Calculated properties

At the r2SCAN with spin-orbit coupling level, Nowotny–Juza LiZnN shows a r2SCAN VBM valley splitting of 0.000 meV.

At the r2SCAN with spin-orbit coupling level, Cs4PtAu2 (I-42d, no. 122) shows a r2SCAN VBM valley splitting of 13 meV.

At the r2SCAN with spin-orbit coupling level, CuZn2InSe4 (I-42m) shows a r2SCAN VBM valley splitting of 0.000 meV.

According to r2SCAN with spin-orbit coupling, Na3La5Sb6 (R3, no. 146) has a r2SCAN VBM valley splitting of 0.000 meV.

At the r2SCAN with spin-orbit coupling level, La2ThSnS3 (Cc, no. 9) shows a r2SCAN VBM valley splitting of 41 meV.